AuY<sub>4</sub>TeS<sub>2</sub> (space group P2/m) was studied in r2SCAN meta-GGA, where its unscreened Drude plasma energy equals 2.98 eV, its minimum unscreened plasma energy over polarizations equals 2.34 eV, its lowest plasmon energy equals 15.57 eV, its plasmonic figure of merit −ε′/ε″ at 633 nm equals 0.41, its solar absorptance of an opaque sample equals 50 % and its visible light transmittance of a 10 nm film equals 50 %.
Within r2SCAN meta-GGA, AgCoY<sub>2</sub>C (space group P4/mmm) is found to have an unscreened Drude plasma energy of 3.11 eV, a minimum unscreened plasma energy over polarizations of 3.00 eV, a lowest plasmon energy of 13.84 eV, a solar absorptance of an opaque sample of 50 %, a visible light transmittance of a 10 nm film of 33 % and a hyperbolic bandwidth of 0.00 eV.
CuTe<sub>2</sub> (space group P-3m1) was studied in r²SCAN+rVV10, where its unscreened Drude plasma energy equals 7.55 eV, its minimum unscreened plasma energy over polarizations equals 7.02 eV, its lowest plasmon energy equals 17.45 eV, its plasmonic figure of merit −ε′/ε″ at 633 nm equals 2.2, its solar absorptance of an opaque sample equals 17 % and its visible light transmittance of a 10 nm film equals 29 %.
Within r2SCAN meta-GGA, Ag<sub>4</sub>Sc<sub>3</sub>Si<sub>4</sub> (space group Immm) is found to have an unscreened Drude plasma energy of 2.87 eV, a minimum unscreened plasma energy over polarizations of 1.97 eV, a lowest plasmon energy of 14.46 eV, a solar absorptance of an opaque sample of 49 %, a visible light transmittance of a 10 nm film of 21 % and a hyperbolic bandwidth of 0.00 eV.